With r²SCAN, we obtain for the (301) surface of TiTa2B2 (P4/mbm) a surface energy per unit area of 3.33 J m⁻².
Calculations on monoclinic Se2Sn (P21/c) with HSE yield a calculated energy gap of 1.66 eV. Measurements on Se2Sn (P-3m1) find a band gap of 1.0 eV.
With r²SCAN, we obtain for CaGe4O9 (C2) an electronic part of the relative permittivity at the r²SCAN level of 3.27.
Calculations on the (011) surface of orthorhombic Au2KSn (Pnma) with r²SCAN yield a work function of 1.86 eV.
Calculations on monoclinic Co3Ni7 (C2/m) with r²SCAN yield a mean atomic volume of 10.6 Å3/atom.
With RPBE, we obtain for the (001) surface of NiMn2N2 (I4/mmm) an E_ads(H) from RPBE of 0.37 eV.
Calculations on the (10-10) surface of Sc3InN2 (P63/mmc) with r²SCAN+rVV10 yield a work function of 3.29 eV.
Calculations on CuGa3As2Te2 (P-4m2) with r²SCANh yield a calculated energy gap of 0.90 eV.
With HSE, we obtain for β-BeO a calculated E_g (direct) of 9.17 eV. Experimentally, BeO (P63mc) has a band gap of 10.6 eV.
With HSE, we obtain for CaLu2ZrN4 (Fmm2) a calculated E_g (direct) of 1.55 eV and a calculated electronic band gap E_g with SOC included of 1.51 eV.
Calculations on Ti8Al4CN3 (P-3m1) with r²SCAN yield a calculated energy gap of 0.00 eV.
Calculations on Na2Pd3P3 (Immm) with r²SCAN yield a mean atomic volume of 17.3 Å3/atom.
Calculations on tetragonal Bi4Na5Sn (P4/mmm) with r²SCAN+rVV10 yield a bulk modulus K of 34 GPa.
With r²SCAN+rVV10, we obtain for the (0001) surface of rhombohedral Cl6HfNa2 (R-3) an electron affinity χ from a semilocal functional of 3.67 eV and a semilocal ionisation potential IP = E_vac − E_V of 8.23 eV.
With a search for surface states (r²SCAN+rVV10), we obtain for monoclinic Cd2Cl2P (P21/c) (remark: may differ on a face or cut of like energy) a calculated band gap narrowing due to unoccupied surface states of 0.00 eV, a calculated intrusion of filled surface bands into the bulk gap of 0.27 eV and a calculated portion of the bandgap spanned by surface states of 0.27 eV.
Calculations on monoclinic Co5Ga (C2/m) with r²SCAN yield a bulk modulus K of 189 GPa.
With r²SCAN, we obtain for rhombohedral AlHf6N (R-3) a magnetic moment per atom of 0.00 μB/atom.
Calculations on the (11-20) surface of hexagonal CoGa2Hf6 (P-62m) with RPBE yield an E_ads(H) from RPBE of -1.04 eV.
With r²SCAN+U, we obtain for the (2-1-16) surface of rhombohedral MgO6Ti3 (R-3) an energy change upon H2O adsorption on a metal or metalloid ion of -1.45 eV, an energy change upon NH3 adsorption on a metal or metalloid ion of -1.37 eV and an E_ads(H2O) − E_ads(NH3) on a metal or metalloid ion of -0.08 eV.
Calculations on Ca2GeO4 (Pnma) with HSE yield a calculated E_g (direct) of 5.56 eV.
Calculations on the (111) surface of tetragonal OSc3Zr (P4/mmm) with r²SCAN+rVV10 yield a surface energy per unit area of 1.43 J m⁻².
With r²SCAN, we obtain for tetragonal PW3 (I-42m) a calculated energy gap of 0.00 eV. As measured, PW3 (I-4) has a band gap of 0 eV (a metal, no gap).
With HSE06+D3, we obtain for Pb9TiO11 (P4) a magnetic moment per atom of 0.00 μB/atom.
With G0W0 with spin-orbit coupling, we obtain for tetragonal Ag3Hg2In3Te8 (P-4) a calculated energy gap of 0.37 eV.